First-principles data

When the NaGe6As6(20-1) surface (C2/m) (outermost layer As, subsurface Ge) is calculated with r²SCAN, the outer atoms move out from slab middle (As) is -0.01 Å. We ran HSE06 on the barium triselenide(101) surface (P-421m) (outermost layer Se, subsurface Ba, Se and Se, from the bulk band edges) and found that its electron affinity is 3.27 eV. We ran r2SCAN with HSE06 band edges on Ge vacancy in BaGe2O5 (Cmce) (site 8f at 0 -0.0 0.36, in the growth that favours it most) and found that its formation energy with Fermi level in mid gap is 4.70 eV. We ran r2SCAN with HSE06 band edges on substitutional As on the Se site in marcasite-type iron diselenide (remark: further charges may be stable) and found that its unpaired electrons (charge 0) is 1 and its unpaired electrons (charge -1) is 0.00. When the (010) surface of Ba3GaS4Br (Pnma) (ending in Ba over S) is calculated with r2SCAN+rVV10, the outer atoms move out from slab middle (Ba) is -0.36 Å. We ran r²SCAN on the PrRh2Ge2(103) surface (I4/mmm) (outermost layer Rh, subsurface Ge) and found that its outer atoms move out from slab middle (Rh) is -0.37 Å. When substitutional N on the O site in BaGeTeO6 (P312) is calculated with DD-RSH-CAM, the transition level above valence band (+1/0) is 2.95 eV, the transition level below conduction band (+1/0) is 4.11 eV, the transition level above valence band (0/-1) is 4.57 eV and the transition level below conduction band (0/-1) is 2.49 eV. We ran r2SCAN with HSE06 band edges on antisite Ge on the Sn sublattice in Ag2SnGeS4 (Pmn21) (growth conditions most conducive to defect formation) and found that its formation energy with Fermi level in mid gap is 0.30 eV.